Simulation summary

- OH-terminated α-Al2O3(0001) with 15.3 bridging OH nm⁻², band of the Al-O stretch of OH bonded to two Al (2 modes per cell) at the reacting site before the step O-H* + O-MoF5* → (O)2MoF4* + HF (earlier: MoF6 binds at O-H and loses F as HF), 1.4 nm² per periodic cell: r2SCAN+rVV10 (remark: such values missed their lab check in r2SCAN+rVV10; less sure, as it couples to atoms that were held) harmonic wavenumber of the band's lowest mode 694 cm-1, harmonic wavenumber of the band's highest mode 706 cm-1, harmonic wavenumber (as seen by a field normal to the surface) 696 cm-1, harmonic wavenumber (as seen by a field parallel to the surface) 702 cm-1
- Si(100)-2×1 saturated with one OH and one H per dimer (OH groups aligned on one side of the row), band of the antisymmetric C-H stretch of CH3 bonded to N (the lower in wavenumber of 2 such; 4 modes per cell) at the reacting site after the step O-H* + Hf(NEtMe)4 → O-Hf(NEtMe)3* + HNEtMe, 1.2 nm² per periodic cell: r2SCAN+rVV10 (remark: the product may have lower forms) harmonic wavenumber of the band's lowest mode 2989 cm-1, harmonic wavenumber of the band's highest mode 3002 cm-1
- β-Si3N4(0001) with 6.0 F and 6.0 NH per nm², band of the Si-F stretch of F bonded to Si (mixed with the motion of the slab's own bonds; 9 modes per cell), 1.5 nm² per periodic cell: r2SCAN+rVV10 (remark: such values missed their lab check in r2SCAN+rVV10) harmonic wavenumber of the band's lowest mode 873 cm-1, harmonic wavenumber of the band's highest mode 908 cm-1, harmonic wavenumber (as seen by a field normal to the surface) 908 cm-1, harmonic wavenumber (as seen by a field parallel to the surface) 874 cm-1
- α-cristobalite SiO2(101) with 4.9 NH2 per nm², band of the symmetric C-H stretch of CH3 bonded to N (2 modes per cell) at the reacting site after the step N-H* + Hf(NEtMe)4 → N-Hf(NEtMe)3* + HNEtMe, 1.6 nm² cell: r2SCAN+rVV10 (remark: such values missed their lab check in r2SCAN+rVV10; one of several forms of this termination; the product may have lower forms) harmonic wavenumber of the band's lowest mode 2923 cm-1, harmonic wavenumber of the band's highest mode 2929 cm-1
- hydroxylated monoclinic HfO2(-111) with terminal OH, bridging OH and H2O densities of 2.3, 2.3 and 2.3 nm⁻² respectively, band of the O-H stretch of hydrogen-bonded OH2 bonded to Hf (3 modes per cell), 1.3 nm² per periodic cell: r2SCAN+rVV10 (remark: such values missed their lab check in r2SCAN+rVV10) harmonic wavenumber of the band's lowest mode 2874 cm-1, harmonic wavenumber of the band's highest mode 2887 cm-1